Calculated properties

compound & symmetry & method & result \\
\hline
C18H17Cl2NO5 & P1 & r2SCAN+rVV10 & DOS effective mass m_d* of the conduction band 4.3 mₑ; CB effective density of states at room temperature 2.2e+20 cm⁻³; energy separation between the two lowest conduction bands 1.78 eV; m_h* 2.0 mₑ; m_h* (DOS) 2.8 mₑ; effective density of states at the valence band edge at room temperature 1.2e+20 cm⁻³ \\
Bi1 La5 Sn2 & No. 140 & r2SCAN & Sn magnetic moment -0.07 μ_B; Bi magnetic moment -0.04 μ_B \\
C12H15FN2O4 & No. 5 & r2SCAN+rVV10 & DOS effective mass m_d* of the conduction band 9.4 mₑ; CB effective density of states at room temperature 7.2e+20 cm⁻³; energy separation between the two lowest conduction bands 0.32 eV; m_h* 27 mₑ; m_h* (DOS) 12 mₑ; effective density of states at the valence band edge at room temperature 1e+21 cm⁻³ \\
AgReCl4 & P-1 & r2SCAN+rVV10 & 4d orbital population per Ag atom (occupied states) 9.9; DOS-weighted average of E − E_VBM over occupied Ag 4d states -2.20 eV; 5d orbital population per Re atom (occupied states) 5.2; DOS-weighted average of E − E_VBM over occupied Re 5d states -3.39 eV; 3p orbital population per Cl atom (occupied states) 5.4; DOS-weighted average of E − E_VBM over occupied Cl 3p states -3.34 eV \\
Nb3Mn4Al & P4/mmm & r2SCAN & largest local spin moment inside an integration sphere 3.41 μ_B \\
Co2 P2 Y1 & No. 139 & r2SCAN & B_0 155 GPa \\
C8H4N8Tl2 & No. 15 & r2SCAN+rVV10 & rigidity modulus 6.0 GPa; Young's modulus 16.6 GPa; Poisson's ratio 0.37; ρ_calc 3.91 g/cm3; bulk modulus under hydrostatic loading 17.2 GPa; Ranganathan–Ostoja-Starzewski anisotropy index 3.4 \\
Ba2As2O7 & P-1 & HSE06 & calculated lowest direct bandgap 5.61 eV; calculated E_g (with SOC) 5.59 eV \\